| formula | case | theory | remark | result |
|---|---|---|---|---|
| t-HfO2 (001) slab in vacuum (P42/nmc, 2 cation layers) | indexed using lattice constants 3.6 × 3.6 × 5.2 Å, uncoated, symmetry-restricted variable-cell relaxation in plane, as-cut area basis | r2SCAN+rVV10 | not checked against measurements; keeps its phase only while its symmetry is held; the k-mesh can miss a band edge | average bulk-based EA of the two surfaces 2.93 eV |
| a free-standing (210) film of 7 cation layers cut from antipolar orthorhombic (Pbca) Hf0.5Zr0.5O2 | indexed on a 10.0 × 5.2 × 5.1 Å cell, Hf and Zr in alternate planes, bare | r2SCAN+rVV10 | not checked against measurements; the k-mesh can miss a band edge | depth of the bulk conduction band minimum below the higher of the two surface vacuum levels 1.96 eV; bulk-referenced electron affinity (lower-vacuum-level side) 1.72 eV |
| free-standing (111) slab of polar orthorhombic (Pca21) ZrO2 with 8 cation layers | polar axis [001], H2O-covered surfaces (4 H2O/46 Å² each) | one-shot HSE06 on r2SCAN+rVV10 orbitals and geometries | not checked against measurements; some molecules are loosely bound and turn easily; sensitive to the arrangement of H; the k-mesh can miss a band edge | EA (bulk band edge, positive polar face) -0.24 eV; bulk-based EA of the negatively polarized surface 3.98 eV |
| a free-standing (001) film of 3 cation layers cut from α-PbO2-type (Pbcn) TiO2 | indexed on a 4.5 × 5.5 × 4.9 Å cell, bare | one-shot HSE06 on r2SCAN+rVV10 orbitals and geometries | not checked against measurements; one-shot gaps come out too wide in this compound; the k-mesh can miss a band edge | average bulk-based EA of the two surfaces 3.57 eV |
| a free-standing (001) film of 3 cation layers cut from α-PbO2-type (Pbcn) GeO2 | indexed on a 4.3 × 5.3 × 4.8 Å cell, bare | HSE06 on r2SCAN+rVV10 geometries | not checked against measurements; it may have no barrier to the lower form; only metastable; the k-mesh can miss a band edge | average bulk-based EA of the two surfaces 4.75 eV |